Simulation summary

Compound, Symmetry, System, Theory, Remark, Result
LiNb2O5, Cmcm, -, r2SCAN meta-GGA, -, mean on-site interatomic force constant (IFC) for Li 43 N/m; mean on-site interatomic force constant (IFC) for Nb 460 N/m; mean on-site interatomic force constant (IFC) for O 203 N/m
Tl2MnGeTe4, I-42m, -, r2SCAN+rVV10, -, rms displacement of Tl along c at 298 K 0.174 Å; r.m.s. amplitude of thermal vibration of Tl transverse to the c-axis at T = 298 K 0.214 Å; rms displacement of Mn along c at 298 K 0.116 Å; r.m.s. amplitude of thermal vibration of Mn transverse to the c-axis at T = 298 K 0.174 Å; rms displacement of Ge along c at 298 K 0.110 Å; r.m.s. amplitude of thermal vibration of Ge transverse to the c-axis at T = 298 K 0.133 Å
La2OTe2, Ibam, electrons in the conduction band, r2SCAN + SOC, "The undoped crystal's own electrons and holes change the coefficient by 10 μV/K or more up to 10¹⁸ per cm³ at 600 K and up to 10¹⁹ at 900 K, and the second set's often at heavier doping and lower temperature too. Those values hang on the gap, and on giving electrons and holes the same relaxation time. r2SCAN usually makes a gap too narrow. HSE06 gives these bands a gap of 0.59 eV", Seebeck coefficient S at T = 900 K and doping concentration 1e+18 cm⁻³ -95 uV/K; Seebeck coefficient S at T = 900 K and doping concentration 1e+19 cm⁻³ -252 uV/K; Seebeck coefficient S at T = 900 K and doping concentration 1e+20 cm⁻³ -151 uV/K
TlScS2, P63/mmc, temp. 300 K, r2SCAN meta-GGA, -, v_median of heat carriers along the axis of largest κ 2.0 km/s; τ_median of heat carriers along the axis of largest κ 1.7 ps
hexagonal Na3P, P63/mmc, -, HSE06 + SOC, -, intrinsic S at 600 K -761 uV/K; intrinsic S at 900 K -487 uV/K
orthorhombic YF3, Pnma, -, r2SCAN meta-GGA, -, valence band edge slope dE_v/dT at 300 K with fixed lattice parameters 1.03 meV/K; VBM ZPR (fixed lattice) 639 meV; fixed-lattice ΔE_VBM(300 K) 820 meV
NiAs2O6, P-31m, -, r2SCAN+U, -, Ni RMS displacement per axis at 0 K 0.040 Å; As RMS displacement per axis at 0 K 0.031 Å; O RMS displacement per axis at 0 K 0.049 Å
MnAlIrO6, P-31c, temp. 300 K, r2SCAN+U, "metallic, and in good metals electrons carry most of the heat; the lattice part leaves out scattering by electrons, so may be too high", lattice thermal conductivity along the a axis within a single 100 nm grain 7.3 W/m-K; lattice thermal conductivity along the b axis within a single 100 nm grain 7.3 W/m-K; intragranular κ_lat along the c axis (grain size 100 nm) 5.4 W/m-K